DD-PBE0 on HSE06 geometries gives Hf at the In position neighboring Zn at the In position (HfIn–ZnIn) in bixbyite In$_2$O$_3$ (Ia-3) (charge +1, spin 1/2, on the In site with 6 O at a mean 2.19 Å and the In site with 6 O at a mean 2.19 Å, about C1 symmetry, nucleus: In with 6 O at 2.12 to 2.43 Å, 2.43 Å from the atom with the most spin) (remark: a lower, rearranged state exists) a quadrupole coupling eQVzz/h of ¹¹⁵In of -110 MHz and a net spin on the atom (in its Voronoi cell) of -0.004 electrons.
DFT-HSE06 gives Tc at the Ga position in IGZO (P2/m) (Ga and Zn ordered in rows, charge 0, spin 2, about Cs symmetry, nucleus: In with 6 O at 2.15 to 2.29 Å, 3.77 Å from the atom with the most spin) a quadrupole coupling eQVzz/h of ¹¹⁵In of 224 MHz, a field-gradient asymmetry η of 0.52, a net spin on the atom (in its Voronoi cell) of 0.003 electrons, a net s spin on the atom (in its PAW sphere) of 0.001 electrons, a net p spin on the atom (in its PAW sphere) of 0.001 electrons and a net d spin on the atom (in its PAW sphere) of 0.001 electrons.